Simulation summary

At the OFR2 level, P(Si) (site 2 of 2) in Nb2ZrSi2C5 (P3m1) (1 out of 8) shows a density of electronic states g(E) within roughly 0.4 eV on either side of the Fermi level of 0.312 states/eV per atom.
At the hybrid DFT (HSE06) level, neutral Zn(Ag) (11-fold site) in Sn2ZnAg6 (Immm) (27-site supercell) shows a density of electronic states g(E) within roughly 0.4 eV on either side of the Fermi level of 0.265 states/eV per atom.
At the DFT (r2SCAN) level, neutral V(Hf) in HfMg2O4 (Fd-3m) (28-site supercell) shows a mean outward NN displacement Δr around the defect of 0.558 Å and a largest displacement magnitude among host-lattice atoms of 0.637 Å.
At the DFT (PBEsol) level, a gadolinium scandate(001) slab (P21/m) (12.0 Å thick film) shows a calculated VBM–CBM gap of 3.05 eV.
According to HSE03+SOC, a CuIr2Sc3(110) slab (P4/mmm) (8.9 Å thick film) has a calculated VBM–CBM gap of 0.00 eV.
At the DFT (PBEsol) level, AgCuK4Sb2 (C2/m) shows a bulk modulus B0 of 20 GPa.
At the optB88-vdW level, neutral Ta(Hf) (next to 2 Se and 4 Te) in TaHf2Se3Te3 (Cm) (27-site supercell) shows a density of electronic states g(E) within roughly 0.4 eV on either side of the Fermi level of 0.405 states/eV per atom.
According to N12, Ir(Ru) in Ni2RuW (P4/mmm) (1 out of 8) has a density of electronic states g(E) within roughly 0.4 eV on either side of the Fermi level of 0.749 states/eV per atom.
According to DFT (PBEsol), H(O) (site 1 of 2) in strontium zinc oxide (Pna21) (1 out of 16) has a calculated electronic gap between occupied and empty levels of 0.000 eV.
At the DFT (LDA) level, neutral V(Te) (next to 2 Hg and 2 Zn) in Zn2HgPbTe4 (Pmm2) (32-atom supercell, elemental reference states) (remark: doubtful: it includes the strain energy of another functional's geometry) shows a formation energy E_f of 2.22 eV.
At the hybrid DFT (HSE06) level, Mo(Cd) in stannite CdCu2GeTe4 (1 out of 5) (remark: doubtful) shows a calculated largest eigenvalue gap in the neighborhood of the Fermi level of 0.411 eV and a net spin magnetic moment per cell of 2 μB.
According to DFT (r2SCAN), Se(As) in MgSiPAs (I212121) (1 out of 10) has a cell length a of 5.742 Å, a b-axis lattice constant of 5.848 Å, a unit-cell edge length c of 10.54 Å, a mean distance between the dopant and its 4 nearest neighbours of 2.564 Å and a relative change in mean atomic volume of 0.205 %.
At the hybrid DFT (HSE06) level, Ir(Ti) in cubic strontium titanate (1 out of 8) (remark: doubtful: it includes the strain energy of another functional's geometry) shows a substitution energy E_sub of 8.19 eV.
At the DFT (PBEsol) level, HfZrTi4N6 (Cm) shows a density of electronic states g(E) within roughly 0.4 eV on either side of the Fermi level of 0.389 states/eV per atom and an energy of mixing ΔE_mix (reference states: HfTi2N3 and ZrTi2N3, both in space group C2/m) of 0.419 meV atom⁻¹.
According to vdW-DF2, Pb(V) (4-fold site) in β-vanadium pentoxide (P21/m) (1 out of 8) has a net spin magnetic moment per cell of 1 μB and a largest atomic spin magnetic moment of 0.659 μB.
According to DFT (r2SCAN), a neutral Ni vacancy (site 1 of 5) in MnFeNi14 (P4/mmm) (32-atom cell) has a density of electronic states g(E) within roughly 0.4 eV on either side of the Fermi level of 0.891 states/eV per atom, a spin polarisation near the Fermi level of -66.17 %, a net spin magnetic moment per cell of 31.68 μB and a largest atomic spin magnetic moment of 3.509 μB.
According to hybrid DFT (HSE06), Cd2Zn2Se3Te (R3m) has a cell length a of 4.266 Å, a unit-cell edge length c of 41.91 Å, a mass density of 5.430 g/cc, an average nearest-neighbour interatomic distance of 2.576 Å and a shortest interatomic contact of 2.461 Å.
At the DFT (r2SCAN) level, S(Se) in Sc2Se (P63/mmc) (1 out of 8) shows a cell length a of 3.583 Å, a unit-cell edge length c of 12.23 Å, a mean distance between the dopant and its 6 nearest neighbours of 2.653 Å and a relative change in mean atomic volume of -0.957 %.
At the hybrid DFT (HSE06) level, Y(Mo) in hexagonal molybdenum ditelluride (1 out of 8) (remark: doubtful: it includes the strain energy of another functional's geometry) shows a substitution energy E_sub of 0.13 eV.
According to hybrid DFT (HSE06), LiRbTeCl6 (P312) has a cell volume per atom of 31.8 Å^3/atom.
According to rVV10, a sheet of NbSn3S8 (P2/m) (2 layers) (remark: doubtful: the cells may differ in a second way, such as a distortion that only some of them made, so their differences needn't come from the stated change) has a density of electronic states g(E) within roughly 0.2 eV on either side of the Fermi level of 0.188 states/eV per atom.
At the r2SCAN+D3(BJ) level, the (110) surface of Mg2ZrTi (P4mm) (10.5 Å film) shows a density of electronic states g(E) within roughly 0.2 eV on either side of the Fermi level of 1.110 states/eV per atom.
At the MACE-MPA-0 (machine-learned potential) level, RhCo4 (I4/mmm) shows a bulk modulus B0 of 211 GPa.
According to DFT (PBEsol), neutral V(Au) (site 3 of 3) in ordered BaMg0.5Zn1.5Au2 (P-4m2) (30-site supercell) has a density of electronic states g(E) within roughly 0.4 eV on either side of the Fermi level of 0.510 states/eV per atom.